Calculated properties

- splitting of cyclo[C(CH)CCHCHCH] into cyclo[C(CH)CCCHCH] and atomic hydrogen on silicon-terminated PtSi(011) (all species adsorbed, axes b < a < c): optB88-vdW//rev-vdW-DF2 (remark: not checked against measurements) Δ$_r$E for separately adsorbed species 0.59 eV
- gas-phase reaction SiCl3(CH2CH2CH3) + cyclo[NHSiH2NHSiH2] → SiCl2(CH2CH2CH3)(NHSiH2NHSiH2Cl), second reactant: a molecular model of a silazane ring of two Si; surface modeled: silicon nitride: ωB97X-D3(BJ) (remark: a structure keeps a stray imaginary mode) activation entropy at 298 K and 1 bar relative to the separated reactants on the singlet surface -197.0 J/(mol K), change in zero-point energy on going from the free reactants to the singlet transition state 9.7 kJ/mol
- neutral He atom interacting with a neutral Xe atom in vacuum, b = 0 trajectory on the lowest electronic state found, as a function of relative translational energy: scalar-relativistic MP2 (remark: the same calculation in r2SCAN missed its lab check on noble gases' repulsion below 80 eV) minimum approach distance at an energy of 1 eV 2.144 Å, minimum approach distance at an energy of 3 eV 1.806 Å, minimum approach distance at an energy of 10 eV 1.405 Å, minimum approach distance at an energy of 30 eV 1.030 Å, minimum approach distance at an energy of 100 eV 0.717 Å, minimum approach distance at an energy of 300 eV 0.4856 Å
- gaseous AsF5, name: arsenic pentafluoride: ωB97M-V//ωB97X-D3(BJ) (remark: not checked against measurements) adiabatic IE to a weakly bound cationic complex of fragments 13.57 eV, VEA 0.68 eV, electron affinity (adiabatic) 2.73 eV, anion vertical detachment energy 4.48 eV
- gas-phase dissociative ionization e⁻ + InEtCl2 → InCl2 + C2H5⁺ + 2 e⁻: ωB97M-V//ωB97X-D3(BJ) (remark: not checked against measurements) 0 K thermochemical threshold energy 10.50 eV
- clean W(110) vs. amorphous TiO$_2$ with 4.1 OH/nm², initial uptake of tetrakis(dimethylamido)hafnium after the inhibitor acetic acid (100 Pa; a layer with a one-molecule gap in each cell wherever it stays), precursor gas at 10 Pa: transition-state theory on r²SCAN+rVV10 (no better than guessing on published processes) (remark: this method missed its lab check on sticking probabilities; first steps on ideal surfaces, not a film's selectivity; one patch of a glass that a learned potential made; this approach missed its lab check on selectivity; uptake on TiO2 may be too high; uptake on W(110) is rough) log10 uptake rate on W(110) minus log10 uptake rate on TiO$_2$ at 150 °C -29.3, log10 uptake rate on W(110) minus log10 uptake rate on TiO$_2$ at 250 °C -25.7, log10 uptake rate on W(110) minus log10 uptake rate on TiO$_2$ at 350 °C -22.6
- the gas-phase reaction cyclo[CH(CH2CH3)CH2CH2CH2CH2CH2] → cyclo[C(CHCH3)CH2CH2CH2CH2CH2] + H2: ωB97M-V//PBE0-D3(BJ) (remark: not checked against measurements) ΔH_298K of reaction 119.8 kJ/mol
- one Ir atom on free-standing monolayer 1H-WSe2 with two neighbouring empty Se columns, where it lands: r²SCAN+rVV10 QTAIM charge of Ir -0.75 e, Hirshfeld-partitioned spin magnetization on Ir 0.58 μB, total magnetisation 3 μB, shortest Ir-W distance 2.39 Å, shortest Ir-Se distance 2.56 Å
- As-doped Si$_3$Ge (P-4m2, 2.08% of Ge sites substituted, 2.5×10²⁰ cm⁻³), ordered alloy phase, periodic dopants in the neutral charge state, lattice vectors of the r2SCAN-relaxed undoped host: r²SCAN (remark: the same calculation in HSE06 missed its lab check) [m$_{opt}$(SOC) − m$_{opt}$(no SOC)]/m$_{opt}$(no SOC) for the rigid-band pristine host with the same number of electrons 0.0 %
- In-Ga-Zn oxide (amorphous, 1:2:1 metal atomic ratio), Ga atom (bonded to 5 O at 1.83 to 1.99 Å), defect-free, melt-quenched sample 1: r²SCAN with semicore states (remark: such values missed their lab check; a learned potential made the glass) ⁷¹Ga C_Q 10.1 MHz
- c-silicon, nitrogen-tin pair (NSi–SnSi), charge +1, atom: Si with 1 N at 1.96 Å and 3 Si at 2.39 to 2.42 Å, 2.0 Å from the defect: HSE06 ΔSCF on r²SCAN geometries (remark: such values missed their lab check; one k-point can split like atoms by about 0.3 eV; the frozen core may make Si's shifts 10 to 20% too large) E$_B$(Si 2p) − E$_B$(Si 2p, perfect crystal) 1.46 eV
- single Ru adatom on bare CoSi2(111), ending in a Si-Co-Si trilayer: RPBE (remark: the same calculation in r2SCAN+rVV10 missed its lab check on metal adatoms; functionals disagree on its spin) E$_{ad}$, free-atom reference (negative for exothermic adsorption) -6.158 eV
- InGaZnO$_4$ in a low-density amorphous state at 5.53 g/cm³, Ga atom (bonded to 4 O at 1.80 to 1.88 Å), defect-free, melt-quenched sample 6: r²SCAN with semicore states (remark: such values missed their lab check; a learned potential made the glass) ⁷¹Ga C_Q 14.9 MHz
- bare TiN(100) slab, reaction Mo(C6H6)2 → C12H11Mo* + H* (by C-H scission, on the surface's metal atoms) at a full inhibitor layer of bis(dimethylamino)dimethylsilane (bound by SiMe2(NMe2)2 → SiC4H12N* + C2H6N*; 1.1 per nm²), less one molecule per cell,, 10 Pa gas pressure, 1.78 nm² cell: transition-state theory on optB88-vdW//r²SCAN+rVV10 (remark: not checked against measurements; a structure isn't fully relaxed; assumes that the H is carried off; its electronic state is in doubt; with estimated vibrations) lg(r$_{net}$ / s⁻¹) per site, competing pathways excluded, T = 150 °C -6.2, lg(r$_{net}$ / s⁻¹) per site, competing pathways excluded, T = 250 °C -5.0, lg(r$_{net}$ / s⁻¹) per site, competing pathways excluded, T = 350 °C -4.1
- amorphous In-Ga-Zn oxide (In:Ga:Zn = 3:1:2), Zn atom (bonded to 4 O; 2.83 Å from the defect) at interstitial H (charge +1; as a hydroxyl; nearest metals Zn at 2.2 Å, Ga at 2.5 Å, Ga at 2.8 Å, Zn at 2.8 Å and In at 3.0 Å): r²SCAN (remark: such values missed their lab check; a learned potential made the glass) C_Q(⁶⁷Zn) 16.0 MHz, EFG asymmetry parameter η 0.70
- gaseous NClBr2, name: dibromochloroamine: ωB97X-D3(BJ) harmonic wavenumber of normal mode 1 of 6 in order of increasing frequency 178 cm-1, harmonic wavenumber of normal mode 2 of 6 in order of increasing frequency 214 cm-1, harmonic wavenumber of normal mode 3 of 6 in order of increasing frequency 291 cm-1, harmonic wavenumber of normal mode 4 of 6 in order of increasing frequency 487 cm-1, harmonic wavenumber of normal mode 5 of 6 in order of increasing frequency 699 cm-1, harmonic wavenumber of normal mode 6 of 6 in order of increasing frequency 744 cm-1
- monoclinic ZrO$_2$($\bar{1}$11), hydroxylated (4.5 bridging OH per nm²), bis(ethylcyclopentadienyl)ruthenium adsorbed on a full inhibitor layer of ethanol (bound by EtOH + OH* → C2H5O* + H2O; 4.5 per nm²), less one molecule per cell,, 10 Pa gas pressure, 1.33 nm² cell: transition-state theory on rev-vdW-DF2//r²SCAN+rVV10 (remark: not checked against measurements; with estimated vibrations) log10 θ$_{mol}$,eq (fractional, non-reactive) at 250 °C -8.1
- wurtzite beryllium oxide, vacancy-vacancy pair (VBe–VO), in the q = 0 charge state: r²SCAN (remark: such values missed their lab check, which had only other elements) ΔE$_B$(Be 1s) relative to the perfect crystal (initial state, mean of 2 atoms 2.4 Å from the defect centre) 0.65 eV, Be 1s binding energy shift relative to defect-free bulk in the initial-state approximation (single atom 2.5 Å from the defect centre) 0.56 eV, Be 1s binding energy shift relative to defect-free bulk in the initial-state approximation (single atom 2.6 Å from the defect centre) -0.32 eV, ΔE$_B$(Be 1s) relative to the perfect crystal (initial state, mean of 4 atoms 2.8 Å from the defect centre) -0.57 eV, ΔE$_B$(Be 1s) relative to the perfect crystal (initial state, mean of 2 atoms 3.1 Å from the defect centre) -0.64 eV, ΔE$_B$(Be 1s) relative to the perfect crystal (initial state, mean of 2 atoms 3.3 Å from the defect centre) -0.71 eV
- amorphous In-Ga-Zn oxide (In:Ga:Zn = 1:1:2), Zn atom (bonded to 5 O; 3.28 Å from the defect) at an O vacancy holding one H (charge +1; as H on metal; the missing O was bonded to 2 In and 2 Zn; nearest metals Zn at 1.9 Å, In at 2.1 Å, In at 2.5 Å, Zn at 3.0 Å and Ga at 3.4 Å): LAK on r²SCAN geometries (remark: such values missed their lab check; a learned potential made the glass) C_Q(⁶⁷Zn) -28.1 MHz
- boron at a Σ13 (510)[001] symmetrical tilt grain boundary in body-centered cubic molybdenum, interstitial site, solute coverage 3.95 atoms/nm²: LAK + Landauer transport (remark: the same calculation in r2SCAN missed its lab check on pure metals' clean boundaries; may not be converged) solute contribution to the specific grain boundary resistance 0.092 fΩ m², Sharvin-corrected specific resistance 0.717 fΩ m², ⟨R⟩, average electron reflection probability 46.1 %, Landauer conductance per unit cross-sectional area 0.6435 ×10¹⁵ S/m²
- B3 aluminum phosphide, arsenic at the aluminum position (AsAl), neutral defects at 1e20 cm⁻³: HSE06 (partly with r²SCAN force constants) + T-matrix and Boltzmann transport (remark: the same calculation in r2SCAN missed its lab check; from a small supercell, whose images affect the defect strongly) lattice thermal conductivity reduction at room temperature 66 %, increase in thermal resistivity at room temperature 18 m K/kW
- β-Si3N4(0001) with 6.0 NH2 and 6.0 NH per nm², Cl atom (in BClH2N; bonded to B) of the adsorbed product of the step N-BCl2* + NH3 → N-BCl(NH2)* + HCl (earlier: BCl3 binds at N-H and loses Cl as HCl), coverage 0.67 per nm²: r²SCAN on r²SCAN+rVV10 geometries (remark: the product may have lower forms) initial-state Bader charge of Cl (no core hole) -0.76 e, Q$_{Bader}$ of Cl (final state, incl. core-hole charge) 0.04 e, increase in the adsorbate's Bader electron population with the core hole (an overestimate of the charge transfer) 0.16
- bare Ru(0001), reaction [C2H5O]* + HfI4 → I* + [C2H5O]HfI3 at a full inhibitor layer of ethanol (bound by EtOH → C2H5O* + ½ H2; 5.7 per nm²), less one molecule per cell,, 1.57 nm² cell: optB88-vdW//r²SCAN+rVV10 (remark: not checked against measurements; the separated products may be too high) energy of the separated products relative to the separated reactants -1.59 eV
- interstitial oxygen at the commensurate Ti(0001)/RuAl(110) interface, area per solute 1.26 nm², surface cell ratio 10:18, relative rotation 5.3°, residual Ti strain -2.2% / -4.2%: RPBE (remark: the same calculation in r2SCAN missed its lab check; an idealized interface, with no sites tried inside the Ti; a lower, rearranged form isn't counted; the conductor would break within itself first) Rice-Wang change in cleavage work per impurity atom (negative when embrittling), impurity left on the Ti side of the cleaved interface -1.74 eV